## Ba4Zr3O10 (space group I4/mmm)
mTASK results
average electron effective mass: 0.56 m_0

## Mg₄S₂SeTe (space group No. 160)
PBEsol results
average electron effective mass: 0.22 m_0

## CsCdBiCl6 (space group P312)
PBEsol results
average electron effective mass: 1.13 m_0

## ZrSe₂Br₂ (space group No. 12)
MS-PBEl results
remark: doubtful
average electron effective mass: 1.09 m_0

## lithium scandium bismuth telluride (Li₂ScBiTe₄) (space group No. 10)
SCAN results
remark: doubtful
average electron effective mass: 0.67 m_0

## magnesium mercury zinc selenide (MgHgZnSe₃) (space group No. 156)
mTASK results
average electron effective mass: 0.15 m_0

## barium manganese tungsten oxide (BaMnWO₆) (space group No. 149)
WC results
remark: doubtful
average electron effective mass: 2.99 m_0

## Ca2AsN3 (space group Cmc21)
r2SCAN+D4 results
average electron effective mass: 0.92 m_0

## CsTlBr2 (space group R-3m)
PBEsol results
average electron effective mass: 0.43 m_0

## lithium lutetium ruthenium hydride (LiLuRuH₆) (space group No. 216)
PBEsol+SOC results
average electron effective mass: 0.64 m_0

## ZrPt₂Se₅Te (space group No. 8)
HSE06+D3(BJ) results
remark: doubtful
average electron effective mass: 1.20 m_0

## Ba₂AgO₂F (space group No. 166)
HSE06 results
average electron effective mass: 0.86 m_0